Calculations on a Zn atom (bonded to 4 O; 3.68 Å from the defect) at an O vacancy (charge 0; the missing O was bonded to 1 In, 2 Ga and 1 Zn; nearest metals Zn at 1.7 Å, Ga at 1.8 Å, Ga at 1.9 Å, In at 2.5 Å and Zn at 3.7 Å) in amorphous InGaZnO4 of low density (5.24 g/cm³) with DFT (r2SCAN) (remark: such values missed their lab check; a learned potential made the glass) yield a C_Q(⁶⁷Zn) of -25.1 MHz and a quadrupolar asymmetry of 0.21.

Calculations on the reaction Ru(tmm)(CO)3 → Ru(tmm)(CO)2* + CO (Ru(tmm)(CO)3 = tricarbonyl(trimethylenemethane)ruthenium) at a full inhibitor layer of ethanol (bound by EtOH + OH* → C2H5O* + H2O; 5.9 per nm²), less one molecule per cell, on amorphous HfO2 with 6.7 OH per nm² (1.19 nm² cell, gas at 10 Pa) with transition-state theory on optB88-vdW//r2SCAN+rVV10 (remark: not checked against measurements; one patch of a glass that a learned potential made; with estimated vibrations) yield a kB T² d ln k/dT for the reaction from the adsorbed state at 250 °C of 2.27 eV, a log10(k/s⁻¹) from the adsorbed state at 250 °C of -8.7, a decadic logarithm of the reverse reaction rate constant, k in s⁻¹, at 250 °C of 11.4, a −kB d ln k_des/d(1/T) of the gaseous product at 250 °C of 0.42 eV, a 250 °C desorption rate constant of the gaseous product, as log10(k/s⁻¹) of 9.8 and a log10 of the reaction probability per impingement at T = 250 °C of -21.0.

Calculations on the reaction Hf(MeCp)2Me(OMe) → Hf(MeCp)2(OMe)* + Me* (Hf(MeCp)2Me(OMe) = methoxo(methyl)bis(methylcyclopentadienyl)hafnium) at a full inhibitor layer of butanal (bound by butanal → C4H7O* + ½ H2; 3.8 per nm²) on bare Ru(0001) (1.57 nm² cell, gas at 10 Pa) with transition-state theory on r2SCAN+rVV10 (remark: not checked against measurements; a product has no bond to the surface, and might desorb; the product can fall back, so it assumes a further step that takes 1 s; with estimated vibrations) yield a log10(net TOF / s⁻¹) at 150 °C, without competing reactions of -16.1, a log10(net TOF / s⁻¹) at 250 °C, without competing reactions of -16.4 and a log10(net TOF / s⁻¹) at 350 °C, without competing reactions of -16.6.

Calculations on the reaction Ru(tmm)(CO)3 → Ru(tmm)(CO)2* + CO (Ru(tmm)(CO)3 = tricarbonyl(trimethylenemethane)ruthenium) at a full inhibitor layer of benzotriazole (bound by benzotriazole + OH* → C6H4N3* + H2O; 2.1 per nm²), less one molecule per cell, on amorphous SiO2 with 4.1 OH per nm² (1.45 nm² cell, gas at 10 Pa) with transition-state theory on HSE06-D3(BJ)//r2SCAN+rVV10 (remark: not checked against measurements; a lower path may exist; from a constrained structure, not a true saddle; one patch of a glass that a learned potential made; the reference layer relaxed to a lower form; the slab has a lower form; with estimated vibrations) yield a log10(net TOF / s⁻¹) at 150 °C, without competing reactions of -19.3, a log10(net TOF / s⁻¹) at 250 °C, without competing reactions of -15.9 and a log10(net TOF / s⁻¹) at 350 °C, without competing reactions of -13.6.

Calculations on atomic Mo adsorbed on Mo(110) precovered with 8.9 C per nm² (1.12 nm² cell) with optB88-vdW//rev-vdW-DF2 (remark: the same calculation in rev-vdW-DF2 missed its lab check on clean surfaces; the surface itself rearranges; the layer rearranges into a lower form than its reference; may include a further rebuilding of the surface) yield a formation energy against Mo(s) of -0.09 eV and a ΔΔE_ads vs. clean surface (positive = weaker binding) of -1.11 eV.